Task: estimate the LDA on r2SCAN+rVV10 geometries result for an isolated slab with 6 metal-atom layers built from bulk P42/nmc ZrO<sub>2</sub> in the (101) orientation (1 tantalum in place of zirconium with 1 nitrogen in place of oxygen per 45 Å² cell, second cation layer, clean, Miller indices from a 3.6×3.6×5.2 Å cell) (remark: not checked against measurements).
Answer: solution energy for uptake of monoclinic TaON and release of monoclinic ZrO<sub>2</sub> 0.678 eV per Ta and change in vacuum-level discontinuity on dopant incorporation (surface near the dopants minus remote surface) -0.76 eV